Calculations on C30H15IN9 (space group P1) with r2SCAN+rVV10 yield a theoretical band gap of 0.3 eV.
With G₀W₀@r2SCAN, plus r2SCAN's shift by spin-orbit coupling, we obtain for seligmannite (PbCuAsS3) (on the r2SCAN structure) a theoretical band gap of 1.4 eV. When it is measured, the band gap is 1.33 eV (295 K).
With GW (G₀W₀@HSE06), we obtain for Cu2CdGeTe2Se2 (space group Fmm2) a theoretical band gap of 0.9 eV.
Calculations on Cs3Cu2CdBr9 (space group P-3m1) with hybrid DFT (HSE06) yield a theoretical band gap of 0.8 eV.
Calculations on CuSCN (space group Pbca) (on the r2SCAN structure) with G₀W₀@r2SCAN yield a theoretical band gap of 4.0 eV. Experiment gives CuSCN (phase not stated) a band gap of 3.6 eV.
Calculations on K2AgCuF6 (space group Fm-3m) with r2SCAN+U yield a theoretical band gap of 0.5 eV.
With HSE06+D3, we obtain for PbO-type FeSe (remark: D3 may have made this false; it relaxed far from the starting structure) a theoretical band gap of 1.9 eV.
With hybrid DFT (HSE06), we obtain for MgAlF6 (space group Fm-3m) a theoretical band gap of 0.4 eV.
With GW (G₀W₀@r2SCAN), we obtain for KBi2CuS4 (space group Cmc21) a theoretical band gap of 1.5 eV.
Calculations on FeBON (space group Pmc21) with hybrid DFT (HSE06) yield a theoretical band gap of 2.4 eV.
Calculations on Rb2AmO3 (space group C2/m) with hybrid DFT (HSE06) yield a theoretical band gap of 2.2 eV.
With hybrid DFT (HSE06), we obtain for BaCu2F7 (space group C2/c) a theoretical band gap of 0.6 eV.